{"formula": "ScPd2Sn2", "sg": "Pmmn, #59", "case": "(001) surface, half a layer of Sn termination above Pd", "xc": "r²SCAN", "WF [eV]": 4.49}
{"formula": "Bi2In4S9", "sg": "P-3c1, #165", "case": "Sn_Bi center", "xc": "r2SCAN with HSE06 band edges", "no. of unpaired e⁻ (charge +1)": 0.00, "no. of unpaired e⁻ (charge 0)": 1, "no. of unpaired e⁻ (charge -1)": 0.00}
{"formula": "δ-AuSn", "case": "Mn in dilute solid solution", "xc": "r²SCAN", "remark": "it replaces Sn; with a chemical potential of -0.26 eV for the replaced atom", "solution enthalpy referenced to the pure solute element [eV]": -0.20}
{"formula": "ordered ZnTe0.5Se0.5", "sg": "Cm, #8", "case": "F_Te center, lattice site 2a (0.43 0 0.8), growth environment most favourable for its incorporation", "xc": "r2SCAN+rVV10 with HSE06 band edges", "defect formation energy at mid-gap [eV]": 1.59}